| formula | symmetry | system | functional | energy relative to the unstrained cell [meV/atom] | mean in-plane stress, positive in tension [GPa] |
|---|---|---|---|---|---|
| GaCuSTe | #24 | biaxial ε$_{∥}$ = -1.6%, (010) plane | GGA-PBE | 2.869 | -1.194 |
| cubic Ag2O | Pn-3m | -2.4% biaxial strain in the (001) plane | PBE+D3(BJ) | 0.131 | -0.074 |